isolated neutral Ni–Re diatomic system, lowest-energy electronic solution found, head-on encounter, energy as ECM | scalar-relativistic MP2 (remark: not checked against measurements; lacks spin-orbit coupling, which matters here) | internuclear separation at closest approach for E = 30 eV: 1.291 Å
isolated neutral Cs–Os diatomic system, lowest-energy electronic solution found, head-on encounter, energy as ECM | scalar-relativistic PBE0 (remark: not checked against measurements; lacks spin-orbit coupling, which matters here) | internuclear separation at closest approach for E = 1 eV: 2.116 Å | internuclear separation at closest approach for E = 3 eV: 1.968 Å | internuclear separation at closest approach for E = 10 eV: 1.764 Å | internuclear separation at closest approach for E = 30 eV: 1.543 Å | internuclear separation at closest approach for E = 100 eV: 1.270 Å
an isolated pair of neutral N and Ru atoms, lowest electronic state found, head-on collision, by centre-of-mass energy | scalar-relativistic CCSD(T) (remark: not checked against measurements) | internuclear separation at closest approach for E = 1000 eV: 0.4237 Å | internuclear separation at closest approach for E = 3000 eV: 0.2755 Å
an isolated pair of neutral O and Xe atoms, lowest electronic state found, head-on collision, by centre-of-mass energy | scalar-relativistic LDA (remark: not checked against measurements) | internuclear separation at closest approach for E = 1000 eV: 0.4747 Å | internuclear separation at closest approach for E = 3000 eV: 0.3087 Å
isolated neutral Sb–W diatomic system, lowest-energy electronic solution found, head-on encounter, energy as ECM | scalar-relativistic PBE0 (remark: not checked against measurements; lacks spin-orbit coupling, which matters here) | internuclear separation at closest approach for E = 1 eV: 2.002 Å | internuclear separation at closest approach for E = 3 eV: 1.923 Å | internuclear separation at closest approach for E = 10 eV: 1.761 Å | internuclear separation at closest approach for E = 30 eV: 1.542 Å | internuclear separation at closest approach for E = 100 eV: 1.253 Å
isolated neutral Li–Tc diatomic system, lowest-energy electronic solution found, head-on encounter, energy as ECM | scalar-relativistic CCSD(T) (remark: not checked against measurements) | internuclear separation at closest approach for E = 1000 eV: 0.3184 Å | internuclear separation at closest approach for E = 3000 eV: 0.1842 Å
isolated neutral Sb–La diatomic system, lowest-energy electronic solution found, head-on encounter, energy as ECM | scalar-relativistic MP2 (remark: not checked against measurements) | internuclear separation at closest approach for E = 1000 eV: 0.745 Å | internuclear separation at closest approach for E = 3000 eV: 0.536 Å
isolated neutral Rb–Sr diatomic system, lowest-energy electronic solution found, head-on encounter, energy as ECM | scalar-relativistic Hartree-Fock (remark: not checked against measurements) | internuclear separation at closest approach for E = 1 eV: 3.309 Å | internuclear separation at closest approach for E = 3 eV: 2.583 Å | internuclear separation at closest approach for E = 10 eV: 2.007 Å | internuclear separation at closest approach for E = 30 eV: 1.605 Å | internuclear separation at closest approach for E = 100 eV: 1.216 Å | internuclear separation at closest approach for E = 300 eV: 0.905 Å
isolated neutral Ar–Fe diatomic system, lowest-energy electronic solution found, head-on encounter, energy as ECM | scalar-relativistic Hartree-Fock (remark: not checked against measurements) | internuclear separation at closest approach for E = 1 eV: 2.476 Å | internuclear separation at closest approach for E = 3 eV: 1.985 Å | internuclear separation at closest approach for E = 10 eV: 1.583 Å | internuclear separation at closest approach for E = 30 eV: 1.261 Å | internuclear separation at closest approach for E = 100 eV: 0.926 Å | internuclear separation at closest approach for E = 300 eV: 0.698 Å
isolated neutral Ne–Cl diatomic system, lowest-energy electronic solution found, head-on encounter, energy as ECM | scalar-relativistic ωB97M-V (remark: not checked against measurements) | internuclear separation at closest approach for E = 1 eV: 1.973 Å | internuclear separation at closest approach for E = 3 eV: 1.696 Å | internuclear separation at closest approach for E = 10 eV: 1.367 Å | internuclear separation at closest approach for E = 30 eV: 1.052 Å | internuclear separation at closest approach for E = 100 eV: 0.784 Å | internuclear separation at closest approach for E = 300 eV: 0.582 Å
isolated neutral Al–Ge diatomic system, lowest-energy electronic solution found, head-on encounter, energy as ECM | scalar-relativistic MP2 (remark: not checked against measurements) | internuclear separation at closest approach for E = 1000 eV: 0.4677 Å | internuclear separation at closest approach for E = 3000 eV: 0.3106 Å
isolated neutral V–Kr diatomic system, lowest-energy electronic solution found, head-on encounter, energy as ECM | scalar-relativistic PBE0 (remark: not checked against measurements) | internuclear separation at closest approach for E = 1 eV: 2.203 Å | internuclear separation at closest approach for E = 3 eV: 1.945 Å | internuclear separation at closest approach for E = 10 eV: 1.648 Å | internuclear separation at closest approach for E = 30 eV: 1.362 Å | internuclear separation at closest approach for E = 100 eV: 1.056 Å | internuclear separation at closest approach for E = 300 eV: 0.807 Å
an isolated pair of neutral B and V atoms, lowest electronic state found, head-on collision, by centre-of-mass energy | scalar-relativistic r2SCAN (remark: not checked against measurements; r2SCAN's free V atom has a configuration that isn't the lowest in CCSD(T)) | internuclear separation at closest approach for E = 1 eV: 1.355 Å | internuclear separation at closest approach for E = 3 eV: 1.262 Å | internuclear separation at closest approach for E = 10 eV: 1.091 Å | internuclear separation at closest approach for E = 30 eV: 0.903 Å | internuclear separation at closest approach for E = 100 eV: 0.692 Å
isolated neutral Fe–Te diatomic system, lowest-energy electronic solution found, head-on encounter, energy as ECM | scalar-relativistic LDA (remark: not checked against measurements) | internuclear separation at closest approach for E = 1000 eV: 0.617 Å | internuclear separation at closest approach for E = 3000 eV: 0.4434 Å
isolated neutral Li–Os diatomic system, lowest-energy electronic solution found, head-on encounter, energy as ECM | scalar-relativistic PBE0 (remark: not checked against measurements) | internuclear separation at closest approach for E = 300 eV: 0.535 Å | internuclear separation at closest approach for E = 1000 eV: 0.3516 Å | internuclear separation at closest approach for E = 3000 eV: 0.2206 Å
isolated neutral Cl–Ni diatomic system, lowest-energy electronic solution found, head-on encounter, energy as ECM | scalar-relativistic CCSD(T) (remark: not checked against measurements) | internuclear separation at closest approach for E = 1000 eV: 0.4841 Å | internuclear separation at closest approach for E = 3000 eV: 0.3245 Å
an isolated pair of neutral Li and Ne atoms, lowest electronic state found, head-on collision, by centre-of-mass energy | scalar-relativistic ωB97M-V (remark: not checked against measurements) | internuclear separation at closest approach for E = 1000 eV: 0.1731 Å | internuclear separation at closest approach for E = 3000 eV: 0.0871 Å
isolated neutral Nb–In diatomic system, lowest-energy electronic solution found, head-on encounter, energy as ECM | scalar-relativistic CCSD(T) (remark: not checked against measurements) | internuclear separation at closest approach for E = 3000 eV: 0.4946 Å
an isolated pair of neutral He and Ge atoms, lowest electronic state found, head-on collision, by centre-of-mass energy | scalar-relativistic r2SCAN (remark: not checked against measurements) | internuclear separation at closest approach for E = 1 eV: 1.601 Å | internuclear separation at closest approach for E = 3 eV: 1.323 Å | internuclear separation at closest approach for E = 10 eV: 1.048 Å | internuclear separation at closest approach for E = 30 eV: 0.818 Å | internuclear separation at closest approach for E = 100 eV: 0.579 Å | internuclear separation at closest approach for E = 300 eV: 0.3809 Å
isolated neutral K–Sc diatomic system, lowest-energy electronic solution found, head-on encounter, energy as ECM | scalar-relativistic ωB97M-V (remark: not checked against measurements) | internuclear separation at closest approach for E = 1000 eV: 0.477 Å | internuclear separation at closest approach for E = 3000 eV: 0.3119 Å
isolated neutral Rb–Zr diatomic system, lowest-energy electronic solution found, head-on encounter, energy as ECM | scalar-relativistic r2SCAN (remark: not checked against measurements; r2SCAN's free Zr atom has a configuration that isn't the lowest in CCSD(T)) | internuclear separation at closest approach for E = 1 eV: 2.358 Å | internuclear separation at closest approach for E = 3 eV: 2.098 Å | internuclear separation at closest approach for E = 10 eV: 1.793 Å | internuclear separation at closest approach for E = 30 eV: 1.503 Å | internuclear separation at closest approach for E = 100 eV: 1.181 Å
isolated neutral Mo–Hg diatomic system, lowest-energy electronic solution found, head-on encounter, energy as ECM | scalar-relativistic ωB97M-V (remark: not checked against measurements) | internuclear separation at closest approach for E = 1 eV: 2.346 Å | internuclear separation at closest approach for E = 3 eV: 2.130 Å | internuclear separation at closest approach for E = 10 eV: 1.841 Å | internuclear separation at closest approach for E = 30 eV: 1.546 Å | internuclear separation at closest approach for E = 100 eV: 1.231 Å | internuclear separation at closest approach for E = 300 eV: 0.980 Å
isolated neutral K–Kr diatomic system, lowest-energy electronic solution found, head-on encounter, energy as ECM | scalar-relativistic ωB97M-V (remark: not checked against measurements) | internuclear separation at closest approach for E = 1000 eV: 0.542 Å | internuclear separation at closest approach for E = 3000 eV: 0.3694 Å
isolated neutral Lu–Tl diatomic system, lowest-energy electronic solution found, head-on encounter, energy as ECM | scalar-relativistic LDA (remark: not checked against measurements; lacks spin-orbit coupling, which matters here) | internuclear separation at closest approach for E = 1 eV: 2.153 Å | internuclear separation at closest approach for E = 3 eV: 2.034 Å | internuclear separation at closest approach for E = 10 eV: 1.812 Å | internuclear separation at closest approach for E = 30 eV: 1.556 Å | internuclear separation at closest approach for E = 100 eV: 1.262 Å